HSE06 (relaxed in HSE06) + transition-state theory with r2SCAN prefactors gives oxygen vacancy in amorphous indium–zinc oxide (In:Zn atomic ratio 5:1) (number of atoms: 174, sample index: 3) (remark: a learned potential made the glass; not checked against measurements; corrected for the glass's own relaxation) a lg(D0 / cm² s⁻¹), charge state +2, Arrhenius fit over 100–400 °C of -0.3. HSE06 + transition-state theory with r2SCAN prefactors predicts that interstitial hydrogen in amorphous indium gallium oxide (In:Ga = 2:1) (number of atoms: 180, sample index: 6) (remark: a learned potential made the glass; the activation energy is too high, to judge by measurements) has a lg(D0 / cm² s⁻¹), charge state +1, Arrhenius fit over 100–400 °C of -0.7. HSE06 (relaxed in HSE06) + transition-state theory with r2SCAN prefactors predicts that interstitial hydrogen in amorphous indium gallium zinc oxide (In:Ga:Zn = 3:2:1) (number of atoms: 174, sample index: 4) (remark: a learned potential made the glass; the activation energy is too high, to judge by measurements) has a lg(D0 / cm² s⁻¹), charge state +1, Arrhenius fit over 100–400 °C of -1.8. HSE06 + transition-state theory with r2SCAN prefactors gives interstitial hydrogen in amorphous indium gallium zinc oxide (In:Ga:Zn = 2:1:2) (number of atoms: 161, sample index: 7) (remark: a learned potential made the glass; the activation energy is too high, to judge by measurements) a lg(D0 / cm² s⁻¹), charge state +1, Arrhenius fit over 100–400 °C of -0.9. HSE06 + transition-state theory with r2SCAN prefactors gives interstitial hydrogen in amorphous indium gallium zinc oxide (In:Ga:Zn = 3:1:1) (number of atoms: 168, sample index: 5) (remark: a learned potential made the glass; the activation energy is too high, to judge by measurements) a lg(D0 / cm² s⁻¹), charge state +1, Arrhenius fit over 100–400 °C of -1.1. r2SCAN + transition-state theory gives interstitial H in amorphous In-Ga-Zn oxide (In:Ga:Zn = 4:2:3) (168-atom sample no. 4) (remark: a learned potential made the glass; the activation energy is too high, to judge by measurements) a lg(D0 / cm² s⁻¹), charge state +1, Arrhenius fit over 100–400 °C of -0.4. r2SCAN + transition-state theory gives oxygen vacancy in amorphous gallium–zinc oxide (Ga:Zn atomic ratio 1:5) (number of atoms: 150, sample index: 1) (remark: a learned potential made the glass; not checked against measurements) a lg(D0 / cm² s⁻¹), charge state +2, Arrhenius fit over 100–400 °C of -1.4. HISS + transition-state theory with r2SCAN prefactors predicts that interstitial H in amorphous In-Ga-Zn oxide (In:Ga:Zn = 2:1:1) (171-atom sample no. 3) (remark: a learned potential made the glass; the activation energy is too high, to judge by measurements) has a lg(D0 / cm² s⁻¹), charge state +1, Arrhenius fit over 100–400 °C of 0.3. HSE06 (relaxed in HSE06) + transition-state theory with r2SCAN prefactors predicts that interstitial hydrogen in amorphous indium gallium oxide (In:Ga = 3:1) (number of atoms: 180, sample index: 4) (remark: a learned potential made the glass; the activation energy is too high, to judge by measurements; corrected for the glass's own relaxation) has a lg(D0 / cm² s⁻¹), charge state +1, Arrhenius fit over 100–400 °C of -1.8. HISS + transition-state theory with r2SCAN prefactors predicts that interstitial hydrogen in amorphous gallium zinc oxide (Ga:Zn = 1:1) (number of atoms: 162, sample index: 5) (remark: a learned potential made the glass; the activation energy is too high, to judge by measurements) has a lg(D0 / cm² s⁻¹), charge state +1, Arrhenius fit over 100–400 °C of -2.5. HSE06 (relaxed in HSE06) + transition-state theory with r2SCAN prefactors gives interstitial hydrogen in amorphous indium gallium zinc oxide (In:Ga:Zn = 1:1:4) (number of atoms: 156, sample index: 5) (remark: a learned potential made the glass; the activation energy is too high, to judge by measurements) a lg(D0 / cm² s⁻¹), charge state +1, Arrhenius fit over 100–400 °C of -0.3. HSE06 (relaxed in HSE06) + transition-state theory with r2SCAN prefactors predicts that interstitial H in a-InGaZnO4 at a reduced density of 5.53 g/cm³ (number of atoms: 168, sample index: 8) (remark: a learned potential made the glass; the activation energy is too high, to judge by measurements) has a lg(D0 / cm² s⁻¹), charge state +1, Arrhenius fit over 100–400 °C of -1.1.